DFT results

HSE06 predicts that TiIrO4 [P-421m] has a density of states within about 0.4 eV of the Fermi level of 0.240 states/eV per atom.
MACE-MPA-0 (machine-learned potential) predicts that tetragonal PdMoNb₆ [No. 139] (-1% biaxial strain in the (110) plane) has a volume of 17 Å³ per atom.